{"compound": "MnRh2Al3", "space_group": "P4/mmm, tetragonal", "method": "r2SCAN", "remark": "doubtful", "volume [Å³ per atom]": 13}